First-principles data

Formula & System & Theory & Remark & Result \\
\hline
bare ruthenium(0001) & reaction Hf(OtBu)4 → Hf(OtBu)3* + OtBu* (Hf(OtBu)4 = tetrakis(tert-butoxo)hafnium) at a full inhibitor layer of acetylacetone (enol) (bound by Hacac → C5H7O2* + ½ H2; 2.5 per nm²), less one molecule per cell,, 10 Pa gas pressure, 1.57 nm² cell & transition-state theory on r²SCAN+rVV10 & not checked against measurements; from a constrained structure, not a true saddle; with estimated vibrations & log10 of the forward prefactor in s⁻¹ at 250 °C, with the adsorbed state as the initial state 11.8; base-10 logarithm of the unimolecular rate constant from the adsorbed state in s⁻¹ at 250 °C 1.7 \\
a-SiO$_2$ slab with 4.1 surface OH per nm² & reaction O-[C5H13O2Si]* + Ru(EtCp)(dmpd) → O-Ru(EtCp)* + [C5H13O2Si]dmpd (Ru(EtCp)(dmpd) = (2,4-dimethylpentadienyl)(ethylcyclopentadienyl)ruthenium) at a full inhibitor layer of trimethoxy(propyl)silane (bound by Si(nPr)(OMe)3 + H* → SiC5H13O2* + CH4O; 2.8 per nm²), 10 Pa gas pressure, 1.45 nm² cell & transition-state theory on r²SCAN+rVV10 & not checked against measurements; a structure isn't fully relaxed; from a constrained structure, not a true saddle; one patch of a glass that a learned potential made; the slab has a lower form; with estimated vibrations & log10 of the forward prefactor in s⁻¹ at 250 °C, with the adsorbed state as the initial state 13.4; base-10 logarithm of the unimolecular rate constant from the adsorbed state in s⁻¹ at 250 °C -39.2 \\
a-Si$_3$N$_4$ surface bearing 4.3 NH$_2$ groups and 4.3 NH groups per nm² & reaction Mo(CO)6 → Mo(CO)5* + CO at a full inhibitor layer of acetylacetone (enol) (bound by Hacac + NH2* → C5H7O2* + NH3; 3.4 per nm²), less one molecule per cell,, 10 Pa gas pressure, 1.16 nm² cell & transition-state theory on r²SCAN+rVV10 & not checked against measurements; from a constrained structure, not a true saddle; its edge-sharing tetrahedra may be unusually reactive; one patch of a glass that a learned potential made; the slab has a lower form; with estimated vibrations & log10 of the forward prefactor in s⁻¹ at 250 °C, with the adsorbed state as the initial state 12.2; base-10 logarithm of the unimolecular rate constant from the adsorbed state in s⁻¹ at 250 °C -6.5 \\
bare TiN(100) slab & reaction [C2F3O2]* + Ru(tmm)(CO)3 → [C2F3O2]Ru(tmm)(CO)2* + CO (Ru(tmm)(CO)3 = tricarbonyl(trimethylenemethane)ruthenium) at a full inhibitor layer of CF3COOH (bound by CF3COOH → C2O2F3* + ½ H2; 5.6 per nm²), 10 Pa gas pressure, 1.78 nm² cell & transition-state theory on r²SCAN+rVV10 & not checked against measurements; from a constrained structure, not a true saddle; its electronic state is in doubt; with estimated vibrations & log10 of the forward prefactor in s⁻¹ at 250 °C, with the adsorbed state as the initial state 11.3; base-10 logarithm of the unimolecular rate constant from the adsorbed state in s⁻¹ at 250 °C -62.4 \\
a-TiO$_2$ slab with 4.1 surface OH per nm² & reaction Ru(tmm)(CO)3 → Ru(tmm)(CO)2* + CO (Ru(tmm)(CO)3 = tricarbonyl(trimethylenemethane)ruthenium) at a full inhibitor layer of trimethoxy(propyl)silane (bound by Si(nPr)(OMe)3 + H* → SiC5H13O2* + CH4O; 2.0 per nm²), less one molecule per cell,, 10 Pa gas pressure, 1.46 nm² cell & transition-state theory on r²SCAN+rVV10 & not checked against measurements; an unconfirmed saddle; one patch of a glass that a learned potential made; with estimated vibrations & log10 of the forward prefactor in s⁻¹ at 250 °C, with the adsorbed state as the initial state 12.7; base-10 logarithm of the unimolecular rate constant from the adsorbed state in s⁻¹ at 250 °C -6.7 \\
bare tungsten(110) & reaction HfCp2Cl2 → Hf(C5H5)2Cl* + Cl* (HfCp2Cl2 = dichlorobis(cyclopentadienyl)hafnium) at a full inhibitor layer of (dimethylamino)trimethylsilane (bound by SiMe3(NMe2) → SiC5H14N* + ½ H2; 2.0 per nm²), 10 Pa gas pressure, 1.48 nm² cell & transition-state theory on r²SCAN+rVV10 & not checked against measurements; its electronic state is in doubt; the inhibitors move aside, over an unknown barrier; with estimated vibrations & log10 of the forward prefactor in s⁻¹ at 250 °C, with the adsorbed state as the initial state 12.0; base-10 logarithm of the unimolecular rate constant from the adsorbed state in s⁻¹ at 250 °C 1.5 \\
a-Al$_2$O$_3$ slab with 7.2 surface OH per nm² & reaction O-H* + MoCl5 → O-MoCl4* + HCl at a full inhibitor layer of butylphosphonic acid (bound by BuPO3H2 + OH* → PC4H10O3* + H2O; 5.4 per nm²), less one molecule per cell,, 10 Pa gas pressure, 1.11 nm² cell & transition-state theory on r²SCAN+rVV10 & not checked against measurements; from a constrained structure, not a true saddle; one patch of a glass that a learned potential made; the reference layer relaxed to a lower form; the slab has a lower form; the true top may be higher; with estimated vibrations & log10 of the forward prefactor in s⁻¹ at 400 °C, with the adsorbed state as the initial state 13.2; base-10 logarithm of the unimolecular rate constant from the adsorbed state in s⁻¹ at 400 °C -7.1 \\
amorphous HfO2 with 6.7 OH per nm² & reaction [C5H13O2Si]* + Ru(EtCp)2 → EtCp* + [C5H13O2Si]Ru(EtCp)* (Ru(EtCp)2 = bis(ethylcyclopentadienyl)ruthenium) at a full inhibitor layer of trimethoxy(propyl)silane (bound by Si(nPr)(OMe)3 + H* → SiC5H13O2* + CH4O; 2.5 per nm²), 1.19 nm² cell, gas at 10 Pa & transition-state theory on r²SCAN+rVV10 & not checked against measurements; from a constrained structure, not a true saddle; one patch of a glass that a learned potential made; with estimated vibrations & log10 of the forward prefactor in s⁻¹ at 250 °C, with the adsorbed state as the initial state 12.5; base-10 logarithm of the unimolecular rate constant from the adsorbed state in s⁻¹ at 250 °C -33.9 \\